Mg4IrPtAl2 in P-6m2 was studied in vdW-DF-cx, where its DOS near E_F (about ±0.2 eV) equals 0.433 states/eV per atom.
Within optB88-vdW, TiWCu2Ge4 in P4mm is found to have a DOS near E_F (about ±0.2 eV) of 0.320 states/eV per atom.
Zr4AgAl3 in I4/mmm was studied in PET-OMat-S (machine-learned potential), where its single-crystal elastic constant C44 equals 76.36 GPa, its VRH Poisson's ratio equals 0.342, its polycrystalline longitudinal sound velocity equals 4.947 km s⁻¹, its shear sound speed (polycrystalline) equals 2.425 km s⁻¹ and its Θ_D (elastic) equals 301.4 K.
Sr2AgAl in Amm2 was studied in GGA-PBEsol, where its enthalpy of formation equals -0.19 eV per atom.
LaLuCo2Si2 in Imma (-2.4% uniaxial strain along [100]) was studied in r²SCAN (remark: without LO-TO splitting), where its highest Γ-point phonon frequency equals 421 cm⁻¹.
InPS3Se in P1 was studied in GGA-PBEsol, where its shear sound speed (polycrystalline) equals 1.823 km s⁻¹ and its Θ_D (elastic) equals 206.8 K.
Ba2CuAuO4 in P4/mmm (-1% biaxial strain in the (100) plane) was studied in HSE, where its lowest Γ-point phonon frequency excluding acoustic modes (imaginary reported as negative) equals 69.65 cm⁻¹.
Within DFT-LDA, SbS in P-3m1 (remark: doubtful: it relaxed to a cell whose proportions differ from the given one's by over 8%) is found to have a lowest Γ-point phonon frequency excluding acoustic modes (imaginary reported as negative) of 31.44 cm⁻¹.
Within PET-OMAD-S (machine-learned potential), Ca2PI in R3m (remark: without LO-TO splitting) is found to have a highest Γ-point phonon frequency of 258 cm⁻¹.
Ga2Al2N3P in Cmm2 was studied in HSE, where its calculated direct gap E_g,dir equals 0.905 eV.
Within MVS, Ca2AlF8 in C2/m (+3% shear strain between [100] and [010]) is found to have a calculated bandgap energy of 0.00 eV.
SrGeP2O8 in C2/m was studied in r2SCAN+D3(BJ)-ATM, where its calculated direct gap E_g,dir equals 5.443 eV.
ZrAuAl in P-6m2 was studied in HSE, where its enthalpy of formation equals -0.69 eV per atom.
Within r²SCAN, NbCuIn2 in P4/mmm is found to have a phonon contribution to the basal-plane electrical resistivity at room temperature of 10.11 μΩ cm, a phonon-limited resistivity along the c axis at room temperature of 8.718 μΩ cm, an electron-phonon mass enhancement parameter λ of 0.133 and an electron mean free path λ (300 K) of 22.23 nm.
Within GGA-PBEsol, LaTi5Al4 in P4/mmm is found to have a mean atomic volume of 17.5 Å³/atom.
Within HSE12s, Si2GeSn in Cm (-1% uniaxial strain along [010]) is found to have a calculated bandgap energy of 0.34 eV.